DFT results

We ran r2SCAN on an O atom (bonded to 3 In; 3.89 Å from the defect) at interstitial H (charge +1; as a hydroxyl; nearest metals In at 2.6 Å, In at 2.7 Å, In at 3.1 Å, In at 3.3 Å and In at 3.4 Å) in amorphous form of In2O3 (remark: not checked against measurements; a learned potential made the glass; includes a lasting rearrangement of the glass; without the cell's charged background, about 0.2 eV higher per unit of positive charge; with the core hole its sign may differ) and found that its initial-state ΔBE(O 1s) vs. the O mean in the defect-free film is -0.27 eV and its O 1s binding energy shift in the initial-state approximation, relative to the same atom without the defect is -0.02 eV.

We ran PBEsol ΔSCF on r2SCAN+rVV10 geometries on a Cl atom (bonded to 3 Mo of the surface) of the adsorbed product of the step MoO2Cl2 → MoO2Cl* + Cl* on O-covered Mo(110) (0.50 ML, threefold sites, 2×1) (coverage 0.89 × 10¹⁴ cm⁻²) (remark: its lab check passed, but had no case like this; the product may have lower forms) and found that its Cl 2p3/2 core-level binding energy relative to EF (calibrated against one experimental peak) is 198.97 eV.

We ran r2SCAN+rVV10 on the reaction Te-O + HF → Te-F + H-O of one molecule with one Te-O bond in amorphous TeO2 network (a single typical 2.13 Å bond between the attacked Te (bound to 4 O) and the leaving O (bound to 2 Te, bond angle 132°)) (remark: a learned potential made the glass; other bonds change too; the molecule splits at another bond first; the attacked bond doesn't fully break) and found that its ZPE-corrected minus uncorrected reaction energy (both measured from the free gas and the empty glass) is 0.09 eV.

When Be_B–V_N in h-BN (space group P63/mmc, hexagonal) (at the measured lattice, charge +1, spin 1/2, about Cs symmetry, nucleus: N with 3 B at 1.38 to 1.48 Å, 1.38 Å from the atom with the most spin, mean of 2 alike, the higher in isotropic coupling's size of 2 such) is calculated with DD-PBE0 on HSE06 geometries (remark: this charge is never the stable one), the isotropic hyperfine parameter A_iso of ¹⁴N is 7.12 MHz, the ¹⁴N anisotropic hyperfine constant b (A∥ = a + 2b) is 2.24 MHz and the atomic spin population (Voronoi partitioning) is 0.026 electrons.

We ran r2SCAN on La_Zr–Nb_Zr in m-ZrO2 (charge 0, atom: O with 1 Nb at 1.94 Å and 2 Zr at 2.15 to 2.21 Å, 1.9 Å from the defect) and found that its net Bader charge on O in the ground state is -1.24 e and its O Bader charge variation ΔQ with respect to the perfect lattice is 0.06 e.

We ran PBEsol on HSE06 geometries on Al_Ti–F_O in rutile TiO2 (charge +1, spin 1/2, about C1 symmetry, nucleus: Al with 5 O at 1.85 to 1.94 Å and 1 F at 1.92 Å, part of the defect, 1.94 Å from the atom with the most spin) (remark: the isotropic part lacks core polarization) and found that its isotropic ²⁷Al HFCC is -16.1 MHz and its ²⁷Al anisotropic hyperfine constant b (A∥ = a + 2b) is 0.69 MHz.

We ran TASK on r2SCAN geometries on Bi-doped InSb (F-43m, 9.0×10²⁰ cm⁻³, 6.25% of Sb sites substituted) (periodically repeated neutral impurity, at the pure host's r2SCAN+rVV10 lattice constants, SOC not included) (remark: not checked against measurements) and found that its host-band free-carrier density normalised to the dopant density is 0.00.

When polar orthorhombic (Pca21) Hf0.5Zr0.5O2 with La on 6.25% of the cation sites, Gd on 6.25% of the cation sites and compensating vacancies on 3.12% of the O sites (stress-free, one quasi-random Hf14Zr14La2Gd2O62 cell, single domain, axis 1 the long one and 3 along the polarization as counted from fluorite) is calculated with LDA (remark: not checked against measurements), the piezoelectric charge constant d33 is -2.8 pm/V, the piezoelectric charge constant d31 is 1.5 pm/V, the piezoelectric charge constant d32 is -2.3 pm/V, the piezoelectric charge constant d15 is 3.4 pm/V, the piezoelectric charge constant d24 is 11.5 pm/V and the film piezoelectric modulus d33,f under substrate clamping, along c is -3.06 pm/V.

When the reaction CoCp(CO)2* → Co(CO)2* + (Cp)* on Co/Si-terminated CoSi(100) precovered with 5.1 I per nm² (in-plane cell area 1.56 nm²) is calculated with harmonic transition-state theory on r2SCAN+rVV10//rev-vdW-DF2 (remark: the same calculation in rev-vdW-DF2 missed its lab check on clean surfaces' barriers; DFT didn't follow the whole path; the slab's lower magnetic state isn't used; may be too fast, as any rise to the separated fragments isn't counted), the log₁₀ of the forward rate constant kf (s⁻¹) at 200 °C is -3.6, the log₁₀ of the forward rate constant kf (s⁻¹) at 300 °C is -0.7, the log₁₀ of the forward rate constant kf (s⁻¹) at 400 °C is 1.4 and the log10 γ (reaction probability per gas-phase collision with the surface, no blocking by the layer, 300 °C) is -14.8.

When N on O's site with added F near the interface of amorphous SiO2 on amorphous InGaZnO4 (model 2) (3.5 Å into the amorphous InGaZnO4 from interface 1) is calculated with HISS (remark: one site in one model; the defect moves or rebonds away from this site; an unsure charge correction; includes a wider rearrangement of the stack; not checked against measurements), the detachment energy of fluorine as a free atom, with the charge state staying at +6 is 4.39 eV and the binding energy Eb referenced to an isolated F atom, positive for a bound state, for the Fermi level at the valence band maximum of amorphous InGaZnO4 is 2.17 eV.

We ran rev-vdW-DF2 on the band of the antisymmetric deformation of CH3 bonded to Ir (2 modes per cell) at the reacting site before the step Me* + H* → CH4 (earlier: CH4 dissociates at a bond to H) on pristine Ir(111) slab (in-plane cell area of 1.0 nm²) (remark: not checked against measurements) and found that its IR band intensity per simulation cell (electric field along the surface normal) is 0.0 km/mol.

We ran PBEsol on the band of the O-H stretch of hydrogen-bonded OH bonded to Si (one mode per cell) at the reacting site before the step B-O-H* + Hf(NMe2)4 → B-O-Hf(NMe2)3* + HNMe2 (earlier: BCl3 binds at O-H and loses Cl as HCl, then H2O replaces the grafted group's Cl with OH, releasing HCl (twice)) on hydroxylated α-cristobalite SiO2(101) (single silanols, 4.9 OH/nm²) (in-plane cell area of 1.6 nm²) (remark: such values missed their lab check in r2SCAN+rVV10) and found that its band position (harmonic approximation) is 3383 1/cm.